Computed values

## P63/mmc Zr(0001) on Fm-3m Li2O(111)
r2SCAN+rVV10 results
remark: this method failed a lab check: work of separation
work of separation per unit area: 0.90 J m⁻²

## hexagonal Si₃N₄(101̄0) with a cubic AlAs(110) overlayer
r2SCAN+rVV10 results
work of separation per unit area: 1.86 J m⁻²
shortest interatomic distance across the interface: 1.85 Å
dipole-induced potential shift at the interface: -1.18 eV

## orthorhombic BaMgF₄(010) with a pyrochlore Gd₂Sn₂O₇(110) overlayer
r2SCAN+rVV10 results
work of separation per unit area: 0.69 J m⁻²
shortest interatomic distance across the interface: 2.17 Å
dipole-induced potential shift at the interface: -0.51 eV

## rhombohedral Bi₂Te₃(0001) with a rhombohedral Zr₃O(0001) overlayer
r2SCAN+rVV10 results
remark: this method failed a lab check: work of separation
work of separation per unit area: 2.31 J m⁻²

## tetragonal Cu₂ZnGeS₄(001) with a chalcopyrite CaGeN₂(001) overlayer
r2SCAN+rVV10 results
work of separation per unit area: 1.29 J m⁻²
shortest interatomic distance across the interface: 1.87 Å
dipole-induced potential shift at the interface: -0.98 eV

## orthorhombic SrGa₂Te₄(110) with an α-SrBr₂(100) overlayer
r2SCAN+rVV10 results
work of separation per unit area: 0.54 J m⁻²
shortest interatomic distance across the interface: 2.49 Å
dipole-induced potential shift at the interface: -0.21 eV

## interface between Sn(100) and Ga-ended Ti₂GaC(0001) (211 MAX structure)
r2SCAN+rVV10 results
interface separation energy: 1.46 J m⁻²
min(W_sep, 2γ_metal): 1.19 J m⁻²
contact angle (CA): 0 °
interface distance d_int: 2.42 Å

## cubic BeSe(110) with a trigonal AgScSe₂(101̄2) overlayer
r2SCAN+rVV10 results
work of separation per unit area: 0.35 J m⁻²
shortest interatomic distance across the interface: 2.27 Å
dipole-induced potential shift at the interface: -0.08 eV

## F-43m LiAlSi(100) on Fm-3m SrO(100)
r2SCAN+rVV10 results
work of separation per unit area: 1.35 J m⁻²
shortest interatomic distance across the interface: 1.86 Å
dipole-induced potential shift at the interface: 2.76 eV

## interface between Cd(0001) and LiCl(001) (rock salt structure)
r2SCAN+rVV10 results
remark: this method failed a lab check: a work of adhesion's change between two substrates
interface separation energy: 0.28 J m⁻²
min(W_sep, 2γ_metal): 0.28 J m⁻²
contact angle (CA): 112 °

## Zn(0001) on MoSi2(001) (molybdenum disilicide structure)
r2SCAN+rVV10 results
interface separation energy: 1.79 J m⁻²
min(W_sep, 2γ_metal): 1.15 J m⁻²
contact angle (CA): 0 °
interface distance d_int: 2.02 Å

## hexagonal InGaO₃(0001) with a hexagonal WSe₂(0001) overlayer
r2SCAN+rVV10 results
work of separation per unit area: 0.30 J m⁻²
shortest interatomic distance across the interface: 3.20 Å
dipole-induced potential shift at the interface: -0.19 eV

## interface between Ru(0001) and Sr-ended SrZrO₃(101) (orthorhombic perovskite structure)
r2SCAN+rVV10 results
remark: this method failed a lab check: a work of adhesion's change between two substrates
interface separation energy: 1.04 J m⁻²
min(W_sep, 2γ_metal): 1.04 J m⁻²
contact angle (CA): 133 °

## interface between Cu(111) and TiO₂(101) (anatase structure)
r2SCAN+rVV10 results
remark: this method failed a lab check: a work of adhesion's change between two substrates
interface separation energy: 0.73 J m⁻²
min(W_sep, 2γ_metal): 0.73 J m⁻²
contact angle (CA): 127 °

## hexagonal CaTa₄O₁₁(112̄2) with a CsCl-type TbZn(100) overlayer
r2SCAN+rVV10 results
remark: this method failed a lab check: work of separation
work of separation per unit area: 2.55 J m⁻²

## interface between Nb(110) and TiB(101) (FeB structure)
r2SCAN+rVV10 results
interface separation energy: 5.29 J m⁻²
min(W_sep, 2γ_metal): 4.96 J m⁻²
contact angle (CA): 0 °
interface distance d_int: 1.61 Å

## interface between Ru(0001) and SrHfO₃(001) (orthorhombic perovskite structure)
r2SCAN+rVV10 results
remark: this method failed a lab check: a work of adhesion's change between two substrates
interface separation energy: 1.66 J m⁻²
min(W_sep, 2γ_metal): 1.66 J m⁻²
contact angle (CA): 119 °

## triclinic In₄Sn₃O₁₂(001) with a tetragonal HfO₂(100) overlayer
r2SCAN+rVV10 results
work of separation per unit area: 1.98 J m⁻²
shortest interatomic distance across the interface: 2.03 Å
dipole-induced potential shift at the interface: -0.59 eV

## Pm-3m PbTiO3(110) on Ia-3 La2O3(110)
r2SCAN+rVV10 results
work of separation per unit area: 1.83 J m⁻²
shortest interatomic distance across the interface: 1.98 Å
dipole-induced potential shift at the interface: 2.27 eV

## stannite Cu₂CdSnTe₄(101) with a hexagonal Pt₂B(0001) overlayer
r2SCAN+rVV10 results
remark: this method failed a lab check: work of separation
work of separation per unit area: 1.86 J m⁻²

## Fm-3m Na2O(111) on P63mc MgTe(10-10)
r2SCAN+rVV10 results
work of separation per unit area: 0.47 J m⁻²
shortest interatomic distance across the interface: 1.88 Å
dipole-induced potential shift at the interface: -1.53 eV

## interface between Ni(111) and Ni₂Si(100) (Co2Si structure)
r2SCAN+rVV10 results
remark: this method failed its lab check
interface separation energy: 3.70 J m⁻²
min(W_sep, 2γ_metal): 3.70 J m⁻²
contact angle (CA): 60 °

## cubic Ti₂C(100) with an α-Al(100) overlayer
r2SCAN+rVV10 results
work of separation per unit area: 2.85 J m⁻²
shortest interatomic distance across the interface: 2.04 Å
contact potential difference: 0.54 eV

## cubic ZrO₂(110) with a half-Heusler ZrCoBi(110) overlayer
r2SCAN+rVV10 results
work of separation per unit area: 1.73 J m⁻²
shortest interatomic distance across the interface: 1.95 Å
dipole-induced potential shift at the interface: 1.50 eV

## P21/m NbSe3(10-1) on Fm-3m Al(100)
r2SCAN+rVV10 results
work of separation per unit area: 0.45 J m⁻²
shortest interatomic distance across the interface: 2.52 Å
contact potential difference: 0.44 eV

## chalcopyrite CuInTe₂(103) with an orthorhombic Ba₃P₄(010) overlayer
r2SCAN+rVV10 results
work of separation per unit area: 0.88 J m⁻²
shortest interatomic distance across the interface: 2.22 Å
dipole-induced potential shift at the interface: -1.87 eV

## cubic AlAs(100) with a L12 VRh₃(100) overlayer
r2SCAN+rVV10 results
remark: this method failed a lab check: work of separation
work of separation per unit area: 3.50 J m⁻²

## SiC(110) (F4̄3m) with a CsCl-type HoHg(110) overlayer
r2SCAN+rVV10 results
remark: this method failed a lab check: work of separation
work of separation per unit area: 2.85 J m⁻²

## tetragonal SnO₂(110) with a cubic SrTiO₃(110) overlayer
r2SCAN+rVV10 results
work of separation per unit area: 1.07 J m⁻²
shortest interatomic distance across the interface: 2.03 Å
dipole-induced potential shift at the interface: -1.05 eV

## interface between Pt(001) and B-ended ReB₂(0001) (rhenium diboride structure)
r2SCAN+rVV10 results
interface separation energy: 3.57 J m⁻²
min(W_sep, 2γ_metal): 3.57 J m⁻²
contact angle (CA): 65 °
interface distance d_int: 0.75 Å

## orthorhombic BaCO₃(100) with a fluorite-type HgF₂(111) overlayer
r2SCAN+rVV10 results
work of separation per unit area: 0.80 J m⁻²
shortest interatomic distance across the interface: 2.11 Å
dipole-induced potential shift at the interface: 0.32 eV

## Cd(0001) on YSi(111) (CrB structure)
r2SCAN+rVV10 results
interface separation energy: 1.29 J m⁻²
min(W_sep, 2γ_metal): 0.92 J m⁻²
contact angle (CA): 0 °
interface distance d_int: 2.42 Å